Computed values

ωB97M-V/SMD//B3LYP-D4 run on the first transition state in the aqueous cleavage of the Si-O bond of Si(OH)F2-OSiH3 (a cluster model of SiO2) by OH⁻ with N(CH3)4⁺, 3 further explicit waters, etchant at 1 mol/L, its parts already together, associative path; at this point: Si-O forms and 2 H transfers finished: Si-O Wiberg bond order (bond to the leaving group) = 0.72, intrinsic atomic orbital charge on the central Si = 1.98 e, intrinsic atomic orbital charge on the leaving O = -1.02 e, Si-O Wiberg bond order (forming bond) = 0.23
r2SCAN+rVV10 run on bare TiN(100), bis(ethylcyclopentadienyl)ruthenium adsorbed on a full inhibitor layer of butyltrihydroxysilane (bound by Si(nBu)(OH)3 → SiC4H11O3* + ½ H2; 5.6 per nm²), 1.78 nm² cell (remark: its electronic state is in doubt) finished: shortest distance from the molecule's C to an inhibitor's H = 2.74 Å, height of the precursor's Ru above the undisturbed layer's top heavy atom = 3.6 Å, net Bader charge of the adsorbed molecule = 0.01 e
ωB97M-V//ωB97X-D3(BJ) run on gaseous BMe2F, name: fluorodimethylborane finished: C 2p share of the orbital emptied by vertical ionization = 58 %, F 2p share of the orbital emptied by vertical ionization = 17 %, B 2p share of the orbital emptied by vertical ionization = 11 %, H 1s share of the orbital emptied by vertical ionization = 8 %, root-mean-square radius of the orbital emptied by vertical ionization = 1.6 Å
RPBE//rev-vdW-DF2 run on the reaction SiCl2CH3* → CH3* + SiCl2* on Si-terminated NiSi2(111) (remark: not checked against measurements) finished: reaction energy (each species adsorbed separately) = 0.17 eV
r2SCAN+rVV10 run on bare Mo(110) slab, full inhibitor layer of trimethoxy(propyl)silane (bound by Si(nPr)(OMe)3 → SiC5H13O2* + CH2O* + ½ H2), 1.54 nm² slab cell, inhibitor loading 2.0 molecules/nm² (remark: the first product reacted further) finished: mean length of the Si-Mo bonds to the surface = 2.50 Å, mean length of the O-Mo bonds to the surface = 2.25 Å, mean Bader charge of a molecule's largest adsorbed fragment = -0.42 e, change in the cell's dipole moment from the uninhibited surface (positive if its positive end points outward) = 1.48 e Å
ωB97M-V//ωB97X-D3(BJ) run on gas-phase dissociative electron attachment e⁻ + Si(NEt2)2 → Si(NEt2) + NEt2⁻ (remark: not checked against measurements) finished: thermochemical threshold energy at 0 K = 2.87 eV
r2SCAN on r2SCAN+rVV10 geometries run on silicon (100) surface in the 2×1 reconstruction with one hydrogen atom bonded to each dimer atom, surface Si atom (bonded to H and 2 Si, and to Al of the adsorbate; 0.2 Å above the adsorbate-free surface's top heavy atom) beside reacted AlMe2(OiPr) (inserted into a surface Si-Si bond), coverage 0.85 × 10¹⁴ cm⁻² (remark: other products may be lower) finished: Bader charge of Si (ground state) = 0.26 e, Bader charge of Si (with the core hole, counting its charge) = -0.84 e
harmonic transition-state theory on optB88-vdW//rev-vdW-DF2 run on CH2NH* dissociation into CH2* and NH* on Ru(10-15) (remark: the same calculation in rev-vdW-DF2 missed its lab check on barriers) finished: log10 of the forward rate constant in s⁻¹ (200 °C) = 1.0, log10 of the forward rate constant in s⁻¹ (300 °C) = 3.1, log10 of the forward rate constant in s⁻¹ (400 °C) = 4.6, log10 of the backward rate constant in s⁻¹ (300 °C, per site at unit coverages) = -0.3, log10 of the reaction probability per collision from the gas (300 °C) = 0.0
transition-state theory on r2SCAN+rVV10 run on hydrogenated amorphous silicon carbide (SiC:H) with 42% H (modelled as Si40C44H60), reaction Si-Si + NH3 → Si-NH2 + H-Si of one molecule with one Si-Si bond, at one 2.47 Å bond picked for a low transition state, with the attacked Si bonded to 3 C and 1 Si, and the leaving Si to 3 C and 1 Si at angles of 101°, 110° and 119° to the bond (remark: not checked against measurements; the glass is a bond-switching model; may be several orders of magnitude too high; no tunnelling or back reaction) finished: log10 of the rate constant in s⁻¹ (once the molecule is beside the bond, 25 °C) = 0.9, log10 of the rate per bond in s⁻¹ (in equilibrium with the gas at 1 bar, 25 °C) = -21.7
CCSD(T)//PBE0-D3(BJ) run on gas-phase reaction Pt(MeCp)Me3 + H2O → PtMe3(OH) + MeCpH (remark: not checked against measurements; the saddle lies below the separated products; the barrier from the reactants' complex may be much higher) finished: activation enthalpy at 298 K (one step, from separated reactants) = 101.1 kJ/mol
r2SCAN+rVV10 run on wurtzite AlN with Sc on 16.7% of the cation sites, stress-free, one quasi-random Al40Sc8N48 cell, lowest unconstrained path found for polarization reversal in 48 formula units finished: volume per cation site (at the transition state) = 22.20 Å³, c/a ratio (at the transition state) = 1.572, computed band gap (at the transition state) = 3.88 eV
scalar-relativistic LDA run on scandium–chromium neutral-atom pair in isolation, head-on approach along the lowest potential curve found, at the stated c.m. energy (remark: not checked against measurements) finished: distance of closest approach (at 1000 eV) = 0.493 Å, distance of closest approach (at 3000 eV) = 0.3304 Å
HSE06 run on C (space group Fd-3m, No. 227), (C_i + C_i) complex, charge +1, spin 1/2, about C2h symmetry, nucleus: C with 4 C at 1.33 to 1.54 Å, 1.33 Å from the atom with the most spin, mean of 4 alike finished: principal ¹³C hyperfine value (smallest in size) = -6.78 MHz, principal ¹³C hyperfine value (middle in size) = -11.0 MHz, principal ¹³C hyperfine value (largest in size) = -15.4 MHz, core-polarization part of the isotropic ¹³C hyperfine coupling = -0.50 MHz
ωB97X-D3(BJ) run on gaseous CuCl(py)⁺, doublet, cation of: chloro(pyridine)copper finished: Cu-Cl distance = 2.040 Å, Cu-N distance = 1.902 Å, Cl-Cu-N angle = 159 degrees
r2SCAN + one-dimensional multiphonon theory with HSE06 coupling run on ordered Hf0.5Zr0.5O2 (space group Pc, No. 7), point defect Vac_O, at an O site coordinated by 2 Hf and 2 Zr (mean distance 2.19 Å), magnetic moment 1 μB in charge state +1 and 0 μB in charge state 0, metastable configuration in charge state +1 (remark: other routes probably dominate; such values missed their lab check badly, and real capture can be far faster) finished: direct multiphonon capture cross-section at 300 K (electron capture at charge +1) = 4.1e-15 cm²
ωB97X-D3(BJ) run on gas-phase abstraction reaction of H atoms with RuF5 to give RuF4 and HF finished: Hirshfeld charge on the Ru in the first product = 0.99 e, H-F distance (new bond in the second product) = 0.93 Å, H-F Mayer bond order (new bond in the second product) = 0.97
PBEsol run on polar Pca2₁ Hf0.5Zr0.5O2 containing Yb on 12.5% of cation sites together with compensating O-site vacancies on 3.12% of O sites, no applied stress, random alloy modelled by one Hf14Zr14Yb4O62 SQS, single-domain, axis convention: 1 the longest axis, 3 parallel to P on the fluorite-referenced branch (remark: not checked against measurements) finished: elastic constant C44 = 69 GPa, elastic constant C55 = 59 GPa, elastic constant C66 = 94 GPa
RPBE//r2SCAN+rVV10 run on bare Cu(111) slab, reaction SiMe3(NHSiMe3) → hmds* + H* (by N-H scission; SiMe3(NHSiMe3) = hexamethyldisilazane), simulation cell cross-section 0.88 nm² (remark: r2SCAN+rVV10 missed its lab check on barriers; crowded by its periodic images) finished: activation barrier (from the adsorbed state) = 2.50 eV, transition-state energy (relative to the separated reactants) = 3.07 eV
optB88-vdW//rev-vdW-DF2 run on cyclo[CH2CH2CH2CH2CHCH] adsorbed on Si-terminated C49-TiSi2(021) (axes a < c < b) (remark: the same calculation in rev-vdW-DF2 missed its lab check on binding energies) finished: harmonic free energy of adsorption at 10 Pa (200 °C) = 0.19 eV, harmonic free energy of adsorption at 10 Pa (300 °C) = 0.47 eV, harmonic free energy of adsorption at 10 Pa (400 °C) = 0.75 eV
PBEsol run on ZrO2 (polar orthorhombic, No. 29) doped with Gd and Ta on 12.5% and 12.5% of the cation sites respectively, no applied stress, random alloy modelled by one Zr24Gd4Ta4O64 SQS, single-domain, axis convention: 1 the longest axis, 3 parallel to P on the fluorite-referenced branch (remark: not checked against measurements) finished: piezoelectric constant d33,f of a clamped film (along c) = -5.62 pm/V
r2SCAN+rVV10 run on β-Si3N4(0001) with mixed NH2 (6.0 per nm²) and NH (6.0 per nm²) termination, reaction N-H* + HfCp(NMe2)3 → N-Hf(C5H5)(NMe2)2* + HNMe2 (first ligand exchange), periodic surface cell, 1.50 nm² finished: zero-point correction to the activation barrier (from the adsorbed state) = -0.10 eV, zero-point correction to the transition-state energy (relative to the separated reactants) = -0.06 eV, zero-point correction to the adsorption energy before reaction = 0.04 eV, zero-point correction to the reaction energy (from the separated reactants to the separated products) = 0.00 eV
transition-state theory on ωB97M-V//r2SCAN+rVV10 run on amorphous SiO2 with 4.1 OH/nm², reaction O-H* + InMe3 → O-InMe2* + CH4 (InMe3 = trimethylindium) at a full inhibitor layer of (dimethylamino)trimethylsilane (bound by SiMe3(NMe2) + H* → SiC3H9* + C2H7N; 2.8 per nm²), less one molecule per cell,, 10 Pa gas pressure, 1.45 nm² cell (remark: not checked against measurements; one patch of a glass that a learned potential made; the slab has a lower form; with estimated vibrations) finished: log10 of the net rate per site in s⁻¹, ignoring competing reactions (150 °C) = -2.7, log10 of the net rate per site in s⁻¹, ignoring competing reactions (250 °C) = -2.6, log10 of the net rate per site in s⁻¹, ignoring competing reactions (350 °C) = -2.5
LDA on r2SCAN+rVV10 geometries run on substrate-free ZrO2 film with a thickness of 6 cation layers, cut parallel to the (001) plane of the polar Pca21 crystal, c as polar axis, both surfaces F-substituted, each with 1 × (2 F for one O) per 27 Å², P+ and P− faces as cut (remark: not checked against measurements) finished: energy of the crystal that it was cut from relative to the bulk monoclinic (P21/c) phase = 40.1 meV per cation
r2SCAN run on amorphous InGaZnO4 of low density (5.24 g/cm³), O atom (bonded to 1 In, 1 Ga and 1 Zn; 3.20 Å from the defect) at interstitial H (charge +1; as a hydroxyl; nearest metals Zn at 2.7 Å, Zn at 2.7 Å, Zn at 2.7 Å, Zn at 3.5 Å and In at 3.8 Å) (remark: not checked against measurements; a learned potential made the glass; without the cell's charged background, about 0.2 eV higher per unit of positive charge; with the core hole its sign may differ) finished: initial-state O 1s binding-energy shift (relative to its element's mean in the defect-free film) = 0.03 eV, initial-state O 1s binding-energy shift (relative to the same atom without the defect) = 0.11 eV